{"formula": "substitutional C on the Si site with added F near the SiO2/4H-SiC{0001} interface", "case": "4H-SiC(0001) Si-face/SiO2, interface no. 1, 5.8 Å on the semiconductor side", "xc": "r2SCAN meta-GGA", "remark": "one site in one model; includes a wider rearrangement of the stack; the same calculation in HSE06 missed its lab check", "(+3/+1) charge transition level above the VBM of 4H-SiC [eV]": 0.49}
{"formula": "a Si vacancy near the interface of Al2O3 on 4H-SiC(0001)", "case": "4.0 Å into the 4H-SiC from interface 2, the C face, (000-1), of 4H-SiC against Al2O3, at a site bonded to 4 C", "xc": "r2SCAN meta-GGA", "remark": "one site in one model; a metastable level in HSE06; the defect moves or rebonds away from this site; includes a wider rearrangement of the stack; involves a charge that breaks a bond of the interface's own; not converged with the cell's size; the same calculation in HSE06 missed its lab check", "(+1/-3) charge transition level above the VBM of 4H-SiC [eV]": 1.01}